| Formula | Space group | Case | Functional | non-dissociative NH3 adsorption energy with the RPBE functional [eV] |
|---|---|---|---|---|
| tetragonal HoCuP2 | P4/nmm | (112) facet | RPBE | -0.80 |
| Ce2CoGe | Pmmn | (001) surface | RPBE | -0.50 |
| tetragonal BaSrSb | I4/mmm | (110) facet | RPBE | -0.67 |